First-principles data

* amorphous InGaZnO4, O atom (neighbours Ga at 1.87 Å (which has 4 O), In at 2.16 Å (5 O), Zn at 2.26 Å (5 O), In at 2.34 Å (5 O); 2.39 Å from the defect) at an O vacancy (charge +2; the missing O was bonded to 3 In and 1 Zn; nearest metals Zn at 1.7 Å, In at 2.2 Å, In at 2.3 Å, Ga at 3.1 Å and Ga at 3.3 Å), 1 eV broadening, energy scale calibrated to ZnO's measured peak: r2SCAN with a full core hole (remark: not checked against measurements; a learned potential made the glass; includes a lasting rearrangement of the glass) O K-edge σ_abs at peak 1 of 2 1.13 Mb, X-ray absorption cross-section σ at the 2nd of 2 O K-edge peaks 0.99 Mb